DFT results

compound; system; theory; remark; minimum segregation energy over all sites, relative to an interstitial site in bulk Ru (negative if bound) [eV]
B at the (20-21)[1-210] symmetric tilt grain boundary in hcp Ru; one solute atom per 0.72 nm²; RPBE; the same calculation in r2SCAN missed its lab check; -1.45